First-principles data

Calculations on thermal ALD of rhodium on (111)-oriented rhodium by sequential exposure to (C5H5)Rh(cod) and H₂ (doses: 10 Pa for 2 s then 100 Pa for 10 s, with 5 s purges, cod: 1,5-cyclooctadiene) with a mean-field microkinetic model on optB88-vdW//rev-vdW-DF2 (worse than guessing on published processes) (remark: this model missed its lab check; the model has no sink for the precursor's carbon, so any that stays limits growth; self-limited growth, with solid C favoured) yield a net growth per cycle (GPC) of Rh at 300 °C of 1.3 atoms/nm².